DFT results

When a 5-layer stack of WSe2 in AbA BcB CbC BaB AcA stacking (sites lettered from the bottom, anions in capitals) is calculated with rev-vdW-DF2 (remark: not checked against measurements), the mean electrostatic potential at the atomic positions in layer 2 referenced to that in layer 1 (bottom layer counted first) is -41.9 mV, the mean electrostatic potential at the atomic positions in layer 3 referenced to that in layer 2 (bottom layer counted first) is -1.5 mV, the mean electrostatic potential at the atomic positions in layer 4 referenced to that in layer 3 (bottom layer counted first) is -52.5 mV and the mean electrostatic potential at the atomic positions in layer 5 referenced to that in layer 4 (bottom layer counted first) is -62.0 mV.

We ran DFT-r2SCAN on Heusler Cu₂ZrAl [Fm3̄m] (remark: not checked against measurements) and found that its resistivity–mean free path product, constant-λ approximation is 12.3 ×10⁻¹⁶ Ω m².

We ran r²SCAN+rVV10 on wurtzite GaN with 16.7% Ca and 8.33% Nb on the cation sublattice (fully relaxed Ga₃₆Ca₈Nb₄N₄₈ supercell, one special quasi-random structure) (remark: this method missed its lab check) and found that its ε∞ perpendicular to c is 5.92 and its ε∞ parallel to c is 6.01.

When wz-AlN with a cation-site Sc concentration of 16.7% ((0001) thin film under -2% biaxial strain, one quasirandom Al₄₀Sc₈N₄₈ supercell) is calculated with r²SCAN+rVV10, the effective coordination number of Al is 4.0, the mean bond distance of Al to its bonded neighbours is 1.882 Å, the effective coordination number of Sc is 4.0, the mean bond distance of Sc to its bonded neighbours is 2.044 Å, the effective coordination number of N is 3.9 and the mean bond distance of N to its bonded neighbours is 1.898 Å.

When the gas-phase silylation Ru(MeCp)2 + SiH4 → Ru(MeCp)(SiH3) + MeCpH (MeCpH: 1-methylcyclopentadiene) is calculated with transition-state theory with Eckart tunneling on ωB97M-V//ωB97X-D3(BJ) (remark: not checked against measurements; in ωB97M-V at 300 °C it's limited by the products' separation, so only an upper bound), the log10 of the per-collision reaction probability at 100 °C in the high-pressure limit is -38.2, the log10 of the per-collision reaction probability at 200 °C in the high-pressure limit is -29.3, the log10 of the per-collision reaction probability at 300 °C in the high-pressure limit is -23.6 and the log10 of the per-collision reaction probability at 400 °C in the high-pressure limit is -19.5.

When the reaction Ca* + F* + Hacac(g) → Ca(acac)* + HF(g) at a top Ca atom (originally bonded to 7 F) on CaF2(111) (1.52 nm² cell) is calculated with HSE06-D3(BJ)//r²SCAN+rVV10 (remark: not checked against measurements), the ΔE_rxn for the ligand-uptake step is 0.33 eV.

When Ru(CH₂C(CH)CH₂)(CO)₃ adsorbed on RuAl(100) terminated by a layer of Al atoms is calculated with rev-vdW-DF2, the shortest adsorbate-to-substrate Ru–Al bond distance is 2.72 Å, the shortest adsorbate-to-substrate C–Al bond distance is 2.06 Å, the longest Ru–C bond in the adsorbed species is 2.24 Å, the longest C-C bond length in the adsorbate is 1.46 Å and the longest C–O bond in the adsorbed species is 1.17 Å.

When the Nb–Pd pair (neutral atoms, isolated) (collision: head-on, energy: CM frame, electronic state: lowest found) is calculated with scalar-relativistic ωB97M-V (remark: not checked against measurements), the classical turning point at 1000 eV is 0.684 Å and the classical turning point at 3000 eV is 0.4843 Å.